We ran hybrid DFT (HSE06) on the oxygen vacancy near the interface between Al2O3 and As-terminated In0.5Ga0.5As(001) (1.8 Å into the amorphous Al2O3 from interface 1, the upper As-terminated (001) face of In0.5Ga0.5As against Al2O3, total charge 0, reaction: the O vacancy + H2 → 2 H on its cations) (remark: one path at one site in one model; an end point may not be fully relaxed; not checked against measurements) and found that its apparent activation energy relative to the separated neutral site and gas-phase H2 is 0.81 eV and its FS energy referenced to the separated reactants, neutral site and gas-phase H2 is -0.97 eV.
We ran DFT (r2SCAN) on oxygen vacancy near the Al2SiO5/GaN(0001) interface (2.4 Å into the amorphous Al2SiO5 from interface 1, the Ga face, (0001), of GaN against Al2SiO5, total charge 0, reaction: Si-Si + H2 → Si-H + H-Si) (remark: one path at one site in one model; not checked against measurements) and found that its apparent activation energy relative to the separated neutral site and gas-phase H2 is 1.64 eV and its FS energy referenced to the separated reactants, neutral site and gas-phase H2 is -0.85 eV.
We ran RPBE on O vacancy near the amorphous Al2O3/amorphous SiO2 interface (5.2 Å into the amorphous Al2O3 from interface 1, total charge 0, reaction: among the atoms of the O vacancy + H2, a step that breaks Al-O, Al-H, Al-H, Al-O, Al-H and Al-O and forms Al-O, Al-O, Al-O and Al-H) (remark: one path at one site in one model; a more direct path may be much lower; more than one step, with one saddle converged; not checked against measurements) and found that its apparent activation energy relative to the separated neutral site and gas-phase H2 is 0.01 eV.